Calculated properties

Formula; Space group; Method; Result
AlLiP4O12; Pbcn; r2SCAN shifted to the HSE06 gap; "refractive index at long wavelengths 1.53; electronic permittivity 2.33; refractive index at 589 nm 1.53; birefringence at long wavelengths 0.016; birefringence at 589 nm 0.017; Abbe number 89"
MoGaSr2O6; P2_1/c; r2SCAN+U shifted to the HSE06 gap; "refractive index at long wavelengths 2.24; electronic permittivity 5.00; refractive index at 589 nm 1.92; birefringence at long wavelengths 0.011; birefringence at 589 nm 0.238; onset of direct absorption at 1 per μm 1.85 eV"
NiGdCsO3; Cmcm; r2SCAN+U shifted to the HSE06 gap; "refractive index at long wavelengths 1.88; electronic permittivity 3.52; refractive index at 589 nm 1.92; birefringence at long wavelengths 0.107; birefringence at 589 nm 0.126; Abbe number 28"
Ga2Te2ICl; Cm; r2SCAN+rVV10 shifted to the HSE06 gap; "refractive index at long wavelengths 2.38; electronic permittivity 5.68; refractive index at 589 nm 2.61; birefringence at long wavelengths 0.169; birefringence at 589 nm 0.314; onset of direct absorption at 1 per μm 2.11 eV"
PaIn2LiSe4; P2/m; r2SCAN+rVV10 shifted to the HSE06 gap; "refractive index at long wavelengths 3.05; electronic permittivity 9.30; refractive index at 589 nm 3.65; birefringence at long wavelengths 0.460; birefringence at 589 nm 0.594; onset of direct absorption at 1 per μm 1.71 eV"
PdCs2Br4Cl2; I4/mmm; r2SCAN+rVV10 shifted to the HSE06 gap; "refractive index at long wavelengths 2.19; electronic permittivity 4.81; refractive index at 589 nm 2.73; birefringence at long wavelengths 0.216; birefringence at 589 nm 0.650; onset of direct absorption at 1 per μm 2.15 eV"
AuScSnS3; Pnma; r2SCAN shifted to the HSE06 gap; "refractive index at long wavelengths 3.27; electronic permittivity 10.7; refractive index at 589 nm 4.03; birefringence at long wavelengths 0.193; birefringence at 589 nm 0.785; onset of direct absorption at 1 per μm 1.66 eV"
BiGeSbO6; P-31c; r2SCAN shifted to the HSE06 gap; "refractive index at long wavelengths 2.09; electronic permittivity 4.37; refractive index at 589 nm 2.15; birefringence at long wavelengths 0.002; birefringence at 589 nm 0.003; Abbe number 26"